DFT results

| Compound | Space group | System | experimental value | Theory | Remark | Result |
|---|---|---|---|---|---|---|
| Mg-Sc-Cu compound MgScCu2 | P6_3/mmc | (10-10)-oriented surface, slab thickness = 11.4 Å | - | r2SCAN+rVV10 | - | surface energy γ 1.9 J/m^2 |
| SrIr4Ga2Ge4 | I-42m | (001) surface, 8.9 Å film | - | HSE | - | workfunction 4.7 eV |
| alpha-OsP4 | - | (010)-oriented surface, slab thickness = 14.0 Å | bulk OsP4 (h, triclinic, P-1): band gap 0.6 eV (powder, 450 to 500 K, thermal gap, twice the resistivity activation energy, resistivity vs temperature) | HSE | - | calculated min. direct gap 1.168 eV |
| Hf-Co-Ni compound Hf2CoNi6 | C2/m | (001)-oriented surface, slab thickness = 17.8 Å | - | HISS | doubtful | workfunction 4.7 eV |
| ZrTeS4 | P2/m | sheet, 3-layer-thick film | - | r2SCAN+rVV10 | - | calculated min. direct gap 1.331 eV |
| LiCd3Ti4Al4Ga4 | Fmm2 | - | - | r²SCAN | - | E_f -0.3 eV per atom |
| Fe-Pt-Pd-Ni compound Fe5PtPdNi3 | Amm2 | (010)-oriented surface, slab thickness = 7.2 Å | - | HSE | - | DOS near EF (about ±0.2 eV) 0.296 states/eV per atom; spin polarization near EF -26.82 %; largest atomic spin magnetic moment 3.410 μB |
| Ru-Co-Al compound Ru2CoAl3 | Fmmm | substitutional platinum on the aluminum site (next to 2 Co and 6 Ru), 1/12 substitution | - | DFT-LDA | - | DOS near EF (about ±0.4 eV) 0.672 states/eV per atom |
| MgTi5N6 (magnesium titanium nitride) | C2/m | (010)-oriented surface, slab thickness = 8.9 Å | - | GGA-PBEsol | - | workfunction 3.4 eV |
| Ba2TlNbO6 (barium thallium niobium oxide) | R-3 | neutral barium vacancy, 40-atom host supercell | - | r²SCAN | - | mean radial displacement of the defect's first coordination shell (positive outward) 0.120 Å; largest displacement of a host atom 0.266 Å |
| UMn4P2 (uranium manganese phosphide) | P4_2/mnm | (001)-oriented surface, slab thickness = 8.9 Å | - | MACE-MPA-0 (machine-learned potential) | - | surface energy γ 2.1 J/m^2 |
| HfNb2CN2 | I4mm | (110) surface, 6.7 Å film | - | HSE | doubtful: it includes the strain energy of another functional's geometry | surface energy γ 1.6 J/m^2 |